1. TiSn2O4 in P4_2/mbc, compare: mixture: RPBE against the same mixture relaxed again energy in RPBE above the mixture of its competing phases -37 meV per atom
2. half-Heusler VRuSb in F-43m, compare: mixture: RPBE against the same mixture relaxed again energy in RPBE above the mixture of its competing phases 47 meV per atom
3. Pd5Ga3 in Pbam, compare: mixture: RPBE against the same mixture relaxed again energy in RPBE above the mixture of its competing phases 11 meV per atom
4. LaCo5Ge3 in Cmcm, compare: mixture: RPBE against the same mixture relaxed again energy in RPBE above the mixture of its competing phases 41 meV per atom
5. TmZnSn2 in P4/nmm, compare: mixture: RPBE against the same mixture relaxed again energy in RPBE above the mixture of its competing phases 3 meV per atom
6. HfZr5N6 in C2/m, compare: mixture: RPBE against the same mixture relaxed again energy in RPBE above the mixture of its competing phases 13 meV per atom